Relaxed structures from a DFT study of Tc on Ga's site in GaN (P63mc)

They can include metastable forms, forms that only their symmetry keeps from distorting, and reference structures, such as a clean host or a free molecule. Many lattices were held, and may come from another functional. Learned potentials proposed many of the starting structures, and made any amorphous part.

A supercell with the defect (77 Ga, 78 N and 1 Tc atoms), relaxed in r2SCAN:
156
Lattice="11.1438 -2.7574 5.1846 -1.592 -8.2721 10.3692 6.3679 -5.5148 -10.3692" pbc="T T T"
N 7.961 -6.439 -8.413
Ga 6.366 -7.351 -7.776
N 6.366 -7.351 -5.824
N 9.547 -7.355 -5.823
N 12.716 -7.356 -5.827
N 4.774 -4.597 -5.825
Ga 6.374 -9.188 -5.188
Ga 4.775 -6.433 -5.185
Ga 7.958 -6.431 -5.187
Ga 11.133 -6.434 -5.182
N 6.379 -9.185 -3.239
N 9.553 -9.191 -3.23
N 12.735 -9.192 -3.232
N 15.916 -9.196 -3.228
N 4.776 -6.436 -3.232
N 7.962 -6.431 -3.233
N 11.142 -6.434 -3.231
N 3.184 -3.681 -3.233
N 6.368 -3.677 -3.235
Ga 4.776 -10.079 -2.608
Ga 7.962 -10.11 -2.591
Ga 11.144 -10.11 -2.592
Ga 14.326 -10.111 -2.59
Ga 9.55 -7.353 -2.592
Ga 12.733 -7.354 -2.59
Ga 6.372 -7.348 -2.596
Ga 15.925 -7.349 -2.602
Ga 4.778 -4.596 -2.595
Ga 7.959 -4.593 -2.596
N 6.445 -12.911 -0.662
N 4.776 -10.025 -0.661
N 7.962 -10.111 -0.636
N 11.146 -10.11 -0.638
N 14.327 -10.109 -0.639
N 9.553 -7.352 -0.638
N 12.735 -7.353 -0.637
N 3.177 -7.335 -0.641
N 6.376 -7.338 -0.642
N 4.781 -4.598 -0.641
N 7.962 -4.592 -0.643
N 11.145 -4.597 -0.643
N 3.197 -1.852 -0.643
Tc 4.775 -11.951 -0.13
Ga 7.993 -11.95 0.011
Ga 11.155 -11.948 0.003
Ga 14.327 -11.946 -0.004
Ga 6.385 -9.166 0.011
Ga 9.555 -9.189 0.002
Ga 12.736 -9.189 0.002
Ga 4.778 -6.432 0
Ga 7.965 -6.427 0
Ga 11.145 -6.434 0.001
Ga 14.329 -6.436 -0.002
Ga 3.19 -3.685 -0.001
Ga 6.37 -3.677 -0.001
Ga 9.554 -3.68 -0.006
Ga 1.609 -0.947 0.01
N 14.319 -11.941 1.946
N 9.55 -3.688 1.945
N 9.548 -14.706 1.952
N 4.775 -11.949 1.955
N 7.965 -11.948 1.958
N 11.145 -11.948 1.956
N 3.181 -9.187 1.957
N 6.371 -9.189 1.958
N 9.552 -9.191 1.954
N 12.733 -9.189 1.954
N 1.59 -6.433 1.957
N 4.776 -6.435 1.953
N 7.959 -6.436 1.953
N 11.142 -6.434 1.955
N 3.185 -3.678 1.952
N 6.368 -3.677 1.953
Ga 6.362 -12.864 2.583
Ga 9.553 -12.868 2.595
Ga 12.735 -12.867 2.595
Ga 4.775 -10.117 2.583
Ga 7.961 -10.11 2.596
Ga 11.143 -10.11 2.594
Ga 14.324 -10.104 2.591
Ga 3.184 -7.352 2.594
Ga 6.367 -7.353 2.595
Ga 9.552 -7.353 2.593
Ga 12.735 -7.351 2.593
Ga 1.592 -4.593 2.591
Ga 4.775 -4.596 2.592
Ga 7.957 -4.6 2.591
Ga 11.143 -4.595 2.593
Ga 3.184 -1.84 2.594
Ga 6.361 -1.839 2.59
N 14.25 -15.667 4.522
N 6.37 -12.868 4.544
N 9.552 -12.868 4.549
N 12.735 -12.867 4.549
N 1.594 -10.112 4.545
N 4.776 -10.11 4.545
N 7.96 -10.11 4.548
N 11.142 -10.109 4.548
N 3.185 -7.353 4.545
N 6.365 -7.357 4.548
N 9.551 -7.354 4.547
N 12.734 -7.348 4.547
N 1.594 -4.594 4.542
N 4.773 -4.598 4.545
N 7.948 -4.61 4.544
N 11.143 -4.593 4.548
Ga 12.702 -14.706 5.194
Ga 4.776 -11.951 5.179
Ga 7.958 -11.949 5.184
Ga 11.141 -11.946 5.188
Ga 14.312 -11.921 5.195
Ga 3.186 -9.192 5.183
Ga 6.366 -9.195 5.186
Ga 9.55 -9.192 5.189
Ga 12.729 -9.183 5.187
Ga 1.596 -6.431 5.18
Ga 4.776 -6.436 5.184
Ga 7.956 -6.443 5.188
Ga 11.142 -6.434 5.187
Ga 3.184 -3.677 5.185
Ga 6.363 -3.68 5.185
Ga 9.535 -3.703 5.193
N 12.729 -14.706 7.142
N 7.961 -11.946 7.139
N 11.143 -11.946 7.141
N 3.184 -9.191 7.137
N 6.369 -9.193 7.14
N 9.552 -9.191 7.142
N 1.604 -6.429 7.129
N 4.78 -6.433 7.136
N 7.962 -6.436 7.141
N 11.142 -6.434 7.14
Ga 9.55 -12.868 7.774
Ga 12.736 -12.868 7.778
Ga 1.596 -10.116 7.774
Ga 4.776 -10.112 7.774
Ga 7.962 -10.109 7.781
Ga 11.142 -10.109 7.782
Ga 0.028 -7.368 7.761
Ga 3.191 -7.352 7.775
Ga 6.369 -7.354 7.775
Ga 9.552 -7.354 7.783
N 4.778 -10.112 9.727
N 7.964 -10.107 9.739
N 11.143 -10.109 9.741
N 3.204 -7.356 9.728
N 6.373 -7.352 9.726
N 9.555 -7.355 9.74
Ga 11.145 -11.955 10.364
Ga 3.187 -9.193 10.369
Ga 6.365 -9.188 10.364
Ga 9.553 -9.191 10.388
N 11.145 -11.961 12.314
N 6.356 -9.186 12.313
N 9.552 -9.192 12.369
Ga 7.932 -10.125 12.945
